Calculated properties

Compound & Space group & System & Functional & Remark & Result \\
\hline
cubic In$_2$O$_3$ & - & Si–Zn defect pair (Si$_\text{In}$–Zn$_\text{In}$), charge-state-specific ground-state geometry & DD-r2SCAN & not checked against measurements & lowest eigenvalue of the elastic dipole tensor in charge state 0 (positive for lattice expansion) -17.7 eV; second-largest principal component of the elastic dipole tensor for charge state 0 (positive if the defect expands the lattice) -12.6 eV; largest principal value of the elastic dipole tensor in charge state 0 (positive for lattice expansion) -9.3 eV \\
alpha-quartz SiO$_2$ & P3$_2$21 & As–S defect pair (As$_\text{Si}$–S$_\text{O}$), charge 0, spin 1/2, about C1 symmetry, nucleus: O with 1 Si at 1.63 Å and 1 As at 1.75 Å, 3.2 Å from the atom with the most spin & DD-PBE0 on HSE06 geometries & - & isotropic ¹⁷O hyperfine constant A$_{iso}$ -22.7 MHz; anisotropic ¹⁷O hyperfine coupling constant b (A∥ = a + 2b) -4.87 MHz; electric quadrupole interaction constant eQV_zz/h of O-17 -7.71 MHz; Voronoi spin population of the atom 0.022 electrons \\
pristine Cu(111) & - & surface Cu atom (bonded to 9 Cu, and to O of the adsorbate; 0.1 Å above the adsorbate-free surface's top heavy atom; one of 2 alike) beside the adsorbed product of the step Cu(acac)2 → Cu(acac)* + acac*, adsorbed at a surface density of 1.14 × 10¹⁴ per cm² & r2SCAN+rVV10 & the product may have lower forms & minimum Cu–Cu bond length 2.52 angstrom; length of the longest copper–copper bond 2.58 angstrom; d(Cu–O_ads) 2.03 angstrom \\
α-Al2O3 & R-3c & As on Al's site, net spin 0 μB at charge -2 and 1 μB at charge -3 & DD-r2SCAN & one charge is never the lowest (negative U) & configuration coordinate displacement ΔQ for the -2/-3 transition 3.36 amu^½ Å; ΔR$_{max}$ between charge states -2 and -3 0.29 angstrom \\
CH$_2$CH$_2$I adsorbed on Cl-precovered Mo(110) with 8.9 Cl atoms per nm² & - & simulation cell of 1.12 nm² in the surface plane & rev-vdW-DF2 & the layer rearranges into a higher form than its reference, and a lower one may exist & net adsorbate charge (Bader partitioning of the electron density) -0.42 e; change in surface work function after adsorption 0.39 eV; ω$_{max}$ of the adsorbate (harmonic) 3115 cm^-1 \\
calcium and zirconium co-doped AlN, hexagonal BN-like polymorph with planarity enforced, 8.33% and 8.33% of cation sites respectively & - & +3% biaxial strain relative to the wurtzite phase's (0001) plane, one Al$_{40}$Ca$_4$Zr$_4$N$_{48}$ SQS cell & HSE06 on r2SCAN+rVV10 geometries & this method missed its lab check & calculated band gap E$_g$ (counting any defect levels) 2.67 eV \\
Ga$_3$AlP$_4$ & P$\bar{4}$3m & Al-site Ni, ordered compound, μ$_i$ set to the pure elements & r2SCAN with HSE06 band edges & not checked against measurements & defect formation energy at mid-gap 1.96 eV; defect charge state q (E$_F$ at midgap) -1 e \\
a-InGaZnO (In:Ga:Zn = 2:1:3) & - & O atom (neighbours Ga at 1.89 Å (which has 5 O), In at 2.07 Å (5 O), In at 2.13 Å (6 O)), defect-free, melt-quenched sample 4, broadened by 1 eV, energy scale aligned to the experimental peak of ZnO & r2SCAN with a full core hole & such values missed their lab check; a learned potential made the glass & photon energy at which the O K-edge absorption cross section first reaches 0.25 Mb 532.12 eV; E$_{centroid}$ (O K-edge XAS, 528–548 eV) 538.64 eV; 1st peak energy in O K-XANES (of 2 peaks) 534.3 eV; photon energy of O K-edge absorption peak 2 of 2 538.0 eV \\
GaP & - & Ga-site Y, charge-state-specific ground-state geometry & DFT-HSE06 & not checked against measurements & isotropic elastic dipole in charge state 0 (positive for lattice expansion) 10.7 eV \\
GaAs & - & Si–Zn defect pair (Si$_\text{As}$–Zn$_\text{Ga}$), charge 0, atom: Si with 3 Ga at 2.38 to 2.39 Å and 1 Zn at 2.53 Å, part of the defect & DFT-r2SCAN & - & ground-state Bader charge of Si -0.10 e \\
I transfer from adsorbed CH$_3$CH$_2$I to the surface, leaving adsorbed C$_2$H$_5$, on Ru(0001) already bearing 1.9 MeCp ligands per square nanometer & - & simulation cell of 1.59 nm² in the surface plane & optB88-vdW//rev-vdW-DF2 & the same calculation in rev-vdW-DF2 missed its lab check on clean surfaces' barriers; the clean surface's cell may differ in width; further bonds break past the saddle & transition-state destabilization relative to the clean surface, both energies referenced to the gas (positive = less stable) 0.17 eV \\
added oxygen atom in amorphous WN & - & averaged over supercells, half-occupancy condition for the most stable site with an ideal triplet O$_2$ gas & RPBE on rescaled r2SCAN geometries & not checked against measurements; a most stable site has a host atom moved to another place, and a lower one may have been missed; the glass itself settled at a site, which makes this unsure; a learned potential made the glass & decimal logarithm of the gas-phase pressure in bar at 25 °C -63.7; decimal logarithm of the gas-phase pressure in bar at 100 °C -48.9; decimal logarithm of the gas-phase pressure in bar at 400 °C -22.8 \\
gaseous SiI2 & - & name: diiodosilylene & G0W0@ωB97X-D3(BJ)//ωB97X-D3(BJ) & not checked against measurements & ionisation energy of occupied level 8, counted from the highest, degenerate levels grouped 21.1 eV; ionisation energy of occupied level 9, counted from the highest, degenerate levels grouped 21.9 eV \\
alpha-As$_2$Se$_3$ & - & Mn interstitial & r2SCAN+rVV10 with HSE06 band edges & a lower state may be missing; less sure for a partly filled d or f shell & (0/2+) CTL above the VBM 1.26 eV; (0/2+) CTL below the CBM 0.73 eV; (-/0) CTL above the VBM 1.39 eV; (-/0) CTL below the CBM 0.61 eV \\
amorphous Y2O3 & - & reaction Y-O + NH3 → Y-NH2 + H-O of one molecule with one Y-O bond, at one 2.19 Å bond picked for a low transition state, with the attacked Y bonded to 6 O, and the leaving O to 3 Y at angles of 113° and 124° to the bond & r2SCAN+rVV10 & not checked against measurements; a learned potential made the glass; other bonds change too; the search is unsure in glasses with a metal; includes a lasting rearrangement of the glass & pre-reactive complex energy relative to the separated reactants (free molecule and empty glass) -0.38 eV \\
rutile GeO$_2$:W (P42/mnm) with W_Ge on 6.25% of Ge sites, 2.2×10²¹ cm⁻³ & - & neutral dopant array, unrelaxed cell (undoped r2SCAN lattice), site symmetry mmm, SOC off & DFT-r2SCAN & not checked against measurements; another form is close in energy, and other methods may prefer it; dopant states pin the Fermi level, so the carrier count is an estimate & calculated centre of gravity of the majority-spin impurity band in the band gap above the top of the valence band 1.76 eV; calculated lowest energy of the dopant-induced majority-spin band in the gap, referenced to the top of the valence band 1.64 eV; calculated height of the majority-spin in-gap dopant band top above the VB edge 1.84 eV; occupancy of the majority-spin in-gap impurity band 100 %; W-projected weight of the in-gap impurity band (majority spin) 77 %; weight of the majority-spin in-gap impurity band on the neighbors of W 6 % \\
amorphous In-Ga-O with In:Ga = 2:1 & - & In atom (bonded to 5 O at 2.06 to 2.42 Å), defect-free, melt-quenched sample 5 & r2SCAN with semicore states & such values missed their lab check, which had only other elements; a learned potential made the glass & C_Q (e²qQ/h) of ¹¹⁵In 282 MHz \\
(0001)-oriented β-Si$_3$N$_4$ with a mixed surface termination of F (6.0 per nm²) and NH (6.0 per nm²) & - & ligand transfer F* + AlCl(CH3)2 → CH3* + AlFCl(CH3), which hands CH3 to a top Si atom (originally bonded to 3 N and 1 F), lateral cell area of 1.50 nm² & transition-state theory on ωB97M-V//r2SCAN+rVV10 & r2SCAN+rVV10 missed its lab check on barriers; a higher saddle may lie on the way & log10 of the rate of passing over the activation barrier in s⁻¹ per available site, gas reactant at 1 Torr, 150 °C -12.8; log10 of the rate of passing over the activation barrier in s⁻¹ per available site, gas reactant at 1 Torr, 250 °C -10.6; log10 of the rate of passing over the activation barrier in s⁻¹ per available site, gas reactant at 1 Torr, 350 °C -9.1; log10 of the kinetic constant in s⁻¹ for the adsorbed molecule passing over the barrier at 150 °C -10.4; log10 of the kinetic constant in s⁻¹ for the adsorbed molecule passing over the barrier at 250 °C -6.3; log10 of the kinetic constant in s⁻¹ for the adsorbed molecule passing over the barrier at 350 °C -3.5 \\
organosilicate glass (SiCOH) with two methyl groups to three Si (modelled as Si27C18O45H54) & - & one H2O molecule, at one cell's bottleneck, in a ring of 12 Si and 12 O atoms, centred 2.22 Å from the nearest atom of the undisturbed glass, closest contact H to H 1.95 Å & transition-state theory on r2SCAN+rVV10 & not checked against measurements; the glass is a bond-switching model; a lower path may be missing; uncertain by an order of magnitude or more; a real film may be far more permeable & log10 P at 200 °C for that cell (dilute-gas permeability P in mol/(m·s·Pa)) -16.1; log10 P at 400 °C for that cell (dilute-gas permeability P in mol/(m·s·Pa)) -15.7 \\
hydroxylated m-HfO$_2$(001) (7.6 bridging OH nm⁻²) & - & reaction O-H* + O-Mg(C5H5)* → (O)2Mg* + CpH (later ligand exchange; following O-H* + MgCp2 → O-Mg(C5H5)* + CpH; the grafted Mg is bonded to two O and one OH of the surface), periodic cell with a 1.06 nm² cross section & rev-vdW-DF2//r2SCAN+rVV10 & r2SCAN+rVV10 missed its lab check on barriers; the path ends above the lowest product, and the step's own rise may be far lower & overall ΔE‡ including the desorption step (greatest rise from any state to any that follows it) 2.21 eV \\
rearranged form of bare C54-TiSi2(001), after adsorbing 15.3 F per nm² & - & reaction 1/2 F2(g) → F(surface), 1.57 nm² cell & rev-vdW-DF2//r2SCAN+rVV10 & not checked against measurements; a rebuilt layer, which a real surface needn't reach & average reaction energy from zero to this coverage -4.14 eV; average reaction energy from 11.5 per nm² to this coverage -4.07 eV \\
Si & - & Au–Sb defect pair (Au$_\text{Si}$–Sb$_\text{Si}$), charge +1, spin 1/2, about Cs symmetry, nucleus: Si with 4 Si at 2.35 to 2.37 Å, 6.07 Å from the atom with the most spin, mean of 2 alike & r2SCAN on HSE06 geometries & the ground state is unsure; the isotropic part lacks core polarization & ²⁹Si isotropic hyperfine coupling constant -18.3 MHz; axial component b of the ²⁹Si hyperfine tensor (A∥ = a + 2b) -4.42 MHz \\
zero-bias junction of w-Ga$_{0.67}$Sc$_{0.33}$N(0001) with Ir-terminated IrAl(001) on both sides & - & 8 cation planes thick, ordered alloy with zigzag chains of the rarer cation, CsCl-type IrAl strained to fit the film, abrupt single-domain model, at the interface that the polarization points away from & r2SCAN+rVV10 & not checked against measurements & number of contacts from film Sc to electrode Ir, normalized by interface area 11.7 per nm²; d$_{min}$(Sc_film–Ir_electrode) 2.74 angstrom; average Sc(film)–Ir(electrode) contact distance 3.19 angstrom \\
Ge vacancy near the SiO$_2$/Si$_{0.75}$Ge$_{0.25}$(110) interface (Si$_{0.75}$Ge$_{0.25}$ strained to Si) & - & 2.8 Å into the Si$_{0.75}$Ge$_{0.25}$ from interface 1, site bonded to 4 Si & DFT-HSE06 & one site in one model; one charge is only metastable; the defect moves or rebonds away from this site; includes a wider rearrangement of the stack; not converged with the cell's size; this method missed its lab check; includes rebonding & configuration coordinate displacement ΔQ for the +2/0 transition 24.3 amu^½ Å \\